the reaction SiHOCH(CH3)2* → SiOCH(CH3)2* + H* on Si/Ti-terminated C54-TiSi2(131) (axes a < b < c)
functional: r2SCAN+rVV10//rev-vdW-DF2
remark: the same calculation in rev-vdW-DF2 missed its lab check
activation barrier from the adsorbed reactant: 0.68 eV

gaseous Co(CO)2(NO)(thf)⁺, doublet, cation of: dicarbonyl(nitrosyl)(tetrahydrofuran)cobalt
functional: ωB97X-D3(BJ)
largest C-Co-N angle: 108 degrees
smallest C-Co-O angle: 102 degrees
largest C-Co-O angle: 115 degrees
N-Co-O angle: 127 degrees